Calculated properties

Q: What does HSE06@PBE give for trigonal WMoSe2Te2 (#156) (biaxial ε∥ = +1.5%, (0001) plane)?
A: The calculated band gap is 0.79 eV.